InAuSc4C2 (space group #187) / r2SCAN / colour parameter L* 76 / a* -5 / CIELAB b* 3 / CIELAB chroma C* 5
HfNb2 (space group I4/mmm) / r2SCAN / interband imaginary permittivity ε″ at 0.5 eV 102 / interband imaginary permittivity ε″ at 0.75 eV 64 / interband imaginary permittivity ε″ at 1 eV 40 / interband imaginary permittivity ε″ at 1.25 eV 23 / interband imaginary permittivity ε″ at 1.5 eV 25 / interband imaginary permittivity ε″ at 2 eV 18
PaCu2F8 (space group #121) / r2SCAN / net spin moment 0.09 μB/atom
haydeeite (Cu3MgO6H6Cl2) / r²SCAN+rVV10 / hole effective mass in the ab plane 1.7 m₀